DFT results

Si dangling bond back-bonded to two Si and one O near the SiO2/Si(001) interface, 1.3 Å into the Si from interface 1 by HSE06 hybrid DFT (remark: one site in one model; this method failed its lab check) -> energy of the +1/0 charge transition level above the valence-band maximum of silicon 0.28 eV
interstitial H near the interface of Si3N4 on Si(001), 0.5 Å into the Si from interface 1, bonded to 1 N at charge +1, bonded to 2 Si at charge -1 by HSE06 hybrid DFT (remark: one site in one model; a metastable level; the H stays a proton, with its electrons on the stack's own atoms; this method missed its lab check) -> energy of the 0/-1 charge transition level above the valence-band maximum of silicon 0.75 eV, depth of the (0/-1) transition level below the Si conduction band edge 0.38 eV, E(0/-1) − EV, with EV of amorphous Si3N4 2.26 eV, CTL (0/-1) depth below the a-Si3N4 CBM 2.19 eV
O vacancy near the interface of HfO2/SiO2 on the (001) surface of Si, 2.6 Å into the amorphous SiO2 from interface 3, the second interface of SiO2 with HfO2, at a site bonded to 1 Hf + 1 Si by HISS (remark: one site in one model; a metastable level in HSE06; the same calculation in HSE06 missed its lab check) -> energy of the +2/+1 charge transition level above the valence-band maximum of silicon 0.50 eV, energy of the +1/0 charge transition level above the valence-band maximum of silicon 0.58 eV
HfO2/Si(001) interface with a nearby oxygen vacancy, 1.0 Å into the amorphous HfO2 from interface 2, the lower (001) face of Si against HfO2, at a site bonded to 1 Hf + 1 Si by r2SCAN meta-GGA (remark: one site in one model; one charge is only metastable; the same calculation in HSE06 missed its lab check) -> energy of the +1/0 charge transition level above the valence-band maximum of silicon -0.16 eV
interstitial H near the interface of Si4O5N2 on Si(001), 1.9 Å into the amorphous Si4O5N2 from interface 2, bonded to 1 N at charge +1, bonded to 1 Si at charge -1 by HSE06 hybrid DFT (remark: one site in one model; a metastable level; its depth differs with its charge; this method missed its lab check) -> energy of the 0/-1 charge transition level above the valence-band maximum of silicon 0.75 eV, depth of the (0/-1) transition level below the Si conduction band edge 0.38 eV, E(0/-1) − EV, with EV of amorphous Si4O5N2 3.02 eV, CTL (0/-1) depth below the a-Si4O5N2 CBM 2.98 eV
Si2N2O/Si(001) interface with a nearby oxygen vacancy, 2.8 Å into the amorphous Si2N2O from interface 2, at a site bonded to 2 Si by TASK (remark: one site in one model; a metastable level in HSE06; the same calculation in HSE06 missed its lab check) -> energy of the +2/+1 charge transition level above the valence-band maximum of silicon 0.54 eV
Al2O3/Si(001) interface with a nearby oxygen vacancy, 3.8 Å into the amorphous Al2O3 from interface 2, the lower (001) face of Si against Al2O3, at a site bonded to 3 Al by HSE06 hybrid DFT (remark: one site in one model; a metastable level; includes a wider rearrangement of the stack; not converged with the cell's size; an unsure charge correction; a lower structure may be missing; this method missed its lab check) -> energy of the +2/+1 charge transition level above the valence-band maximum of silicon 0.85 eV, depth of the (+2/+1) transition level below the Si conduction band edge 0.28 eV, E(+2/+1) − EV, with EV of amorphous Al2O3 3.96 eV, CTL (+2/+1) depth below the a-Al2O3 CBM 1.47 eV